DFT results

We ran HSE06 ΔSCF on a Zr atom (bonded to 6 O at 1.95 to 2.46 Å and 1 H at 1.98 Å; bonded to the added H; 1.4 Å into the amorphous ZrO2 from the interface) at interstitial H (charge -1; 3.1 Å into the amorphous ZrO2 from the interface) in a stack of a-ZrO₂-coated a-SiO₂ (remark: atoms' shifts narrowly missed their lab check; one small model of the interface) and found that its core-level Zr 3d binding-energy shift (relative to the same atom without the defect) is -0.65 eV.
We ran PBEsol ΔSCF on r2SCAN geometries on a Zr_Ga-Al_Ga pair in monoclinic Ga₂O₃ (charge +1, on the Ga site with 6 O at 1.94 to 2.07 Å, atom: Zr with 6 O at 2.02 to 2.20 Å, part of the defect) (remark: such values missed their lab check, which had only other elements) and found that its core-level Zr 3d binding-energy shift (relative to Zr on Ga's site at charge +1) is 0.02 eV.
We ran HSE06 ΔSCF on r2SCAN geometries on a Zr_Hf-S_O pair in monoclinic HfO₂ [No. 14] (charge 0, on the O site with 3 Hf at 2.04 to 2.14 Å, atom: Zr with 6 O at 2.04 to 2.28 Å and 1 S at 2.55 Å, part of the defect) (remark: such values missed their lab check, which had only other elements) and found that its core-level Zr 3d binding-energy shift (relative to Zr on Hf's site at charge 0) is -0.17 eV.
We ran r2SCAN ΔSCF on HSE06 geometries on a Zr atom (bonded to 5 O at 2.03 to 2.14 Å; 2.1 Å from the defect's centre; 0.9 Å into the amorphous ZrO2 from the interface) at an O vacancy (charge 0; 1.9 Å into the amorphous ZrO2 from the interface) in a stack of a-ZrO₂-coated a-Al₂O₃ (remark: atoms' shifts narrowly missed their lab check; one small model of the interface) and found that its core-level Zr 3d binding-energy shift (relative to the mean line inside the amorphous ZrO2 without the defect) is -1.03 eV.
When a V_O-La_Zr pair in ordered Hf₀.₅Zr₀.₅O₂ [No. 7] (polar orthorhombic phase, Hf and Zr in alternate (001) planes, charge -1, on the O site with 2 Zr at 2.04 to 2.16 Å and 1 Hf at 2.13 Å, atom: Zr with 6 O at 2.03 to 2.27 Å, 2.2 Å from the defect) is calculated with PBEsol ΔSCF on r2SCAN geometries (remark: such values missed their lab check, which had only other elements), the core-level Zr 3d binding-energy shift (relative to the perfect crystal) is -1.13 eV.
We ran PBEsol ΔSCF on r2SCAN geometries on a Sr_Zr-C_O pair in monoclinic O₂Zr [No. 14] (charge 0, on the O site with 3 Zr at 2.05 to 2.16 Å, atom: Zr with 6 O at 1.96 to 2.33 Å and 1 C at 2.18 Å, 2.2 Å from the defect) (remark: such values missed their lab check, which had only other elements) and found that its core-level Zr 3d binding-energy shift (relative to the perfect crystal) is -0.79 eV.
When a Zr atom (bonded to 6 O at 1.99 to 2.26 Å; 2.1 Å from the defect's centre; 4.1 Å into the orthorhombic Hf0.5Zr0.5O2 from the interface) at an O vacancy (charge 0; 5.9 Å into the orthorhombic Hf0.5Zr0.5O2 from the interface) in a stack of orthorhombic Hf₀.₅Zr₀.₅O₂(100) film on an amorphous SiO₂ substrate is calculated with r2SCAN ΔSCF on HSE06 geometries (remark: atoms' shifts narrowly missed their lab check; one small model of the interface; the alloy is an ordered stand-in), the core-level Zr 3d binding-energy shift (relative to the mean line inside the orthorhombic Hf0.5Zr0.5O2 without the defect) is -0.83 eV.
When a Zr atom (bonded to 5 O at 2.00 to 2.37 Å and 1 H at 2.28 Å; bonded to the added H; 4.8 Å into the amorphous Hf0.5Zr0.5O2 from the SiO2/Hf0.5Zr0.5O2 interface nearest the channel's upper face) at interstitial H (charge -1; 4.4 Å into the amorphous Hf0.5Zr0.5O2 from the SiO2/Hf0.5Zr0.5O2 interface nearest the channel's lower face) in a stack of Hf0.5Zr0.5O2/SiO2 on Si(001) is calculated with HSE06 ΔSCF (remark: atoms' shifts narrowly missed their lab check; one small model of the interface; includes a wider rearrangement of the stack; a final state kept from drawing electrons into an empty level), the core-level Zr 3d binding-energy shift (relative to the mean line inside the amorphous Hf0.5Zr0.5O2 without the defect) is -0.19 eV.